Computed values

## (0001) face of beta-Si3N4 carrying 6.0 NH2 sites and 6.0 NH sites per nm², band of the symmetric N-H stretch of NH2 bonded to Hf and Si (one mode per cell) at the reacting site after the step N-Hf(NH2)(NMe2)2* + NH3 → N-Hf(NH2)2(NMe2)* + HNMe2 (earlier: Hf(NMe2)4 binds at N-H and loses NMe2 as HNMe2, then NH3 replaces the grafted group's NMe2 with NH2, releasing HNMe2), 1.5 nm² cell
r2SCAN+rVV10 results
remark: not checked against measurements; the product may have lower forms
infrared band strength per cell for out-of-plane polarisation: 0.0 km/mol

## α-cristobalite SiO2(101) with 4.9 single silanols per nm², band of the O-C stretch of CH2 bonded to C and O (the highest in wavenumber of 3 such; one mode per cell) at the reacting site after the step O-H* + Hf(OEt)4 → O-Hf(OEt)3* + EtOH, 1.6 nm² cell
rev-vdW-DF2 results
remark: not checked against measurements; the product may have lower forms
infrared band strength per cell for out-of-plane polarisation: 0.1 km/mol